Calculated properties

According to r2SCAN, cobalt nickel platinum nitride (CoNi<sub>2</sub>PtN) (space group #123) has a magnitude of the spin contribution to the cobalt magnetic moment in the presence of SOC of 1.78 μB, a magnitude of the spin contribution to the nickel magnetic moment in the presence of SOC of 0.51 μB, a magnitude of the spin contribution to the platinum magnetic moment in the presence of SOC of 0.30 μB and a total spin magnetic moment with spin-orbit coupling of 3.20 μB per formula unit. At the r2SCAN+rVV10 level, cesium silver neptunium telluride (Cs<sub>2</sub>Ag<sub>2</sub>NpTe<sub>4</sub>) (space group #12) shows a magnitude of the spin contribution to the neptunium magnetic moment in the presence of SOC of 3.18 μB.